Calculated properties

Formula	Symmetry	Method	Remark	Formation enthalpy [eV per atom]
Nb3Se5Cl7	P21/m	HSE06	it relaxed far from the starting structure	-1.13